Computed values

Task: estimate the HISS result for Au_Ir in tetragonal IrTi2Si2 (P4/mbm, tetragonal) (1 in every 8 substituted).
Answer: density of states N(E) averaged over approximately EF ± 0.4 eV 0.247 states/eV per atom

Q: What does DFT-LDA give for the (010) surface of Ge3O4 (Pbam) (16.7 Å film)?
A: The computed energy gap is 1.89 eV.

Q: What does r²SCAN give for P_Se (next to 3 Ca and 3 La) in trigonal LaCa2Se3 (P-3m1, trigonal) (1 in every 12 substituted)?
A: The ΔE_sub is 0.74 eV.

Task: estimate the GGA-PBEsol result for the (11-20) surface plane of hexagonal Zr4C2SbS (P-6m2, hexagonal) (6.8 Å thick film).
Answer: density of states N(E) averaged over approximately EF ± 0.2 eV 0.560 states/eV per atom

Q: What does TM give for tetragonal Ga3ZnCa (I-4m2, tetragonal)?
A: The density of states N(E) averaged over approximately EF ± 0.2 eV is 0.201 states/eV per atom.

Task: estimate the rev-vdW-DF2 result for tetragonal Al4Cu (I4/mmm, tetragonal).
Answer: density of states N(E) averaged over approximately EF ± 0.4 eV 0.337 states/eV per atom

Task: estimate the r²SCAN result for cubic ZrSrF6 (Fm-3m, cubic).
Answer: cell parameter a 8.869 Å, crystal density 2.788 g/cc, mean nearest-neighbour (NN) spacing 2.068 Å and avg. distance from Sr to its 6 NNs 2.417 Å

Task: estimate the SG4 result for a film with its surfaces parallel to the (001) planes of Sr2NF (about 13 Å thick, with chlorine in place of the outermost fluorine).
Answer: valence band maximum below the vacuum level 3.02 eV

Q: What does MS-B86bl give for the (100) surface plane of tetragonal Au4Ti (I4/m, tetragonal) (6.5 Å thick film)?
A: The vacuum work function is 4.91 eV.

Task: estimate the r²SCAN result for Sb_Pb in trigonal HgPbSSe (P3m1, trigonal) (25% Sb doping).
Answer: cell parameter a 4.341 Å, cell length c 6.962 Å, average distance from the dopant site to its 3 nearest neighbors 2.546 Å and relative variation of the volume per atom -0.514 %

Task: estimate the vdW-DF2 result for tetragonal CuPd9Zr2 (P4/mmm, tetragonal).
Answer: density of states N(E) averaged over approximately EF ± 0.4 eV 0.606 states/eV per atom

Task: estimate the N12-SX result for the (010) surface plane of orthorhombic InAgTe2 (Pna21, orthorhombic) (9.1 Å thick film).
Answer: E_vac − E_CBM 3.56 eV

Q: What does HSE give for the (100) surface of TiPd5Cu2 (I4/mmm) (9.8 Å film) (remark: doubtful: it includes the strain energy of another functional's geometry)?
A: The specific surface energy is 1.64 J m⁻².

Task: estimate the HISS result for Zr3GeO8 (P-43m).
Answer: CBM effective mass 2.06 m_e

Task: estimate the r²SCAN result for the (100) surface of Co5NiAl6 (P2/m) (18.0 Å film).
Answer: mean nearest-neighbour (NN) spacing 2.424 Å, separation of the film's two opposite outermost atomic planes 16.38 Å and separation of the closest pair of atoms 2.358 Å

Q: What does PBEsol+DMFT give for orthorhombic NiCoFe5Mn (Immm, orthorhombic)?
A: The largest paramagnetic-state d-shell local moment at long times is 2.769 μ_B and the maximum equal-time d-shell moment is 3.185 μ_B.

Task: estimate the GGA-PBEsol result for Zn_Co in monoclinic Sn7Co2La3 (P2/m, monoclinic) (1 in every 4 substituted).
Answer: ΔE_sub 0.42 eV

Q: What does GGA-PBEsol give for the (110) surface of half-Heusler LiZnAs (F-43m) (8.3 Å film)?
A: The specific surface energy is 0.58 J m⁻².

Task: estimate the GGA-PBEsol result for Au substituting for Ag in Sc4Ag2CuAl (R-3m) (1 in 8).
Answer: density of states N(E) averaged over approximately EF ± 0.4 eV 0.878 states/eV per atom

Q: What does PBEsol+DMFT give for trigonal Nb6Mg3O11 (P-3m1, trigonal)?
A: The largest paramagnetic-state d-shell local moment at long times is 0.000 μ_B and the maximum equal-time d-shell moment is 1.512 μ_B.

Task: estimate the r²SCAN result for the (100) surface of Nb3MoCN2 (Immm) (8.7 Å film).
Answer: specific surface energy 1.72 J m⁻²

Task: estimate the GGA-PBEsol result for hexagonal Al3ZnSc3Si2 (P-62m, hexagonal).
Answer: atomic volume 16.8 Å³ per atom

Q: What does MS-B86bl give for tetragonal AuRhFe2 (I4/mmm, tetragonal)?
A: The density of states N(E) averaged over approximately EF ± 0.2 eV is 0.597 states/eV per atom, the ⟨vF⟩ is 4.532 10⁵ m/s, the spin polarization near EF is -38.83 % and the maximum spin magnetic moment on a single atom is 3.056 μ_B.

Task: estimate the PET-MAD-S 1.6 (machine-learned potential) result for tetragonal WCs2OBrCl4 (I4mm, tetragonal).
Answer: Hill shear modulus 7.01 GPa, polycrystalline Young's modulus (Hill) 17.28 GPa, elastic tensor component C11 20.87 GPa, elastic tensor component C12 6.08 GPa, elastic tensor component C13 6.93 GPa and elastic tensor component C33 15.93 GPa